{"formula": "SnC2O6", "sg": "C2", "xc": "PBEsol", "energy of formation [eV per atom]": -1.14}
{"formula": "HfZr5N6", "sg": "C2/m", "xc": "PBEsol", "energy of formation [eV per atom]": -1.93}
{"formula": "WSSe", "sg": "R3m", "xc": "MS2", "remark": "doubtful: it includes the strain energy of another functional's geometry", "energy of formation [eV per atom]": -0.67}
{"formula": "KAu2Br3", "sg": "Cmcm", "xc": "PBE", "energy of formation [eV per atom]": -0.65}
{"formula": "PbSnSbH", "sg": "Amm2", "xc": "rev-vdW-DF2", "energy of formation [eV per atom]": 0.28}
{"formula": "Nb2W3S5Se5", "sg": "Cm", "xc": "r2SCAN+SOC", "remark": "doubtful: it includes the strain energy of another functional's geometry", "energy of formation [eV per atom]": -0.87}
{"formula": "Bi7AsTe4", "sg": "P3m1", "xc": "PBE+D3(BJ)", "energy of formation [eV per atom]": -0.07}
{"formula": "Mg2CdZnS4", "sg": "P4/mmm", "xc": "PBEsol", "energy of formation [eV per atom]": -1.00}
{"formula": "InGa5Sb6", "sg": "R3", "xc": "PBEsol", "energy of formation [eV per atom]": -0.10}
{"formula": "InGa5P4", "sg": "R3m", "xc": "SevenNet-0 (machine-learned potential)", "energy of formation [eV per atom]": -0.28}
{"formula": "Cr2BiBr2I", "sg": "Pmm2", "xc": "LDA", "remark": "doubtful: it includes the strain energy of another functional's geometry", "energy of formation [eV per atom]": -0.28}
{"formula": "LaOs3Si2", "sg": "P6/mmm", "xc": "SevenNet-l3i5 (machine-learned potential)", "energy of formation [eV per atom]": -0.45}
{"formula": "KTaO2S", "sg": "P4mm", "xc": "PBE", "energy of formation [eV per atom]": -2.10}
{"formula": "Au2Zn", "sg": "Fd-3m", "xc": "PET-MAD-S 1.6 (machine-learned potential)", "energy of formation [eV per atom]": 0.13}
{"formula": "Ca2Mn2Bi6O13", "sg": "Pm", "xc": "PBE+U", "energy of formation [eV per atom]": -1.96}
{"formula": "TaNbCrN3", "sg": "Imm2", "xc": "LDA", "remark": "doubtful: it includes the strain energy of another functional's geometry", "energy of formation [eV per atom]": -1.13}